DFT results

crystal & system & method & remark & E$_{kin}$,slab(t = 0.8 fs) [eV] & E$_{kin}$,slab(t = 5 fs) [eV] & E$_{kin}$,slab(t = 9.2 fs) [eV] & E$_{kin}$,slab(t = 13.5 fs) [eV] & E$_{kin}$,slab(t = 18.2 fs) [eV] & E$_{kin}$,slab(t = 20.4 fs) [eV] \\
\hline
(2×1)-reconstructed silicon (100) surface with one bromine atom bonded to each dimer atom & one impact of a neutral 50 eV Ar atom, incident along the normal, on a line that passes 0.93 Å from Br 2.1 Å above the top and 0.70 Å from Si at the top, slab at 0 K, depths below the host's highest atom, negative above it & r²SCAN molecular dynamics & one trajectory, not a mean & 0.00 & 0.00 & 0.00 & 0.07 & 1.70 & 5.10 \\